Simulation summary

With DFT (PBE), we obtain for AsInNi$_6$ (P4/mmm) (biaxially strained by -1.5% in the (001) plane) a strain normal to the (001) plane of 1.720 %.
Calculations on MgZnF4 (P-421m) (+1% biaxial strain in the (001) plane) with DFT (PBE) yield a strain normal to the (001) plane of -0.755 %.
With DFT (PBEsol), we obtain for rutile HfO$_2$ (biaxially strained by -0.8% in the (001) plane) a strain normal to the (001) plane of 0.529 %.
Calculations on BiCuS$_2$ (Pnma) (biaxially strained by +3.6% in the (001) plane) with DFT (PBE) (remark: doubtful) yield a strain normal to the (001) plane of -3.897 %.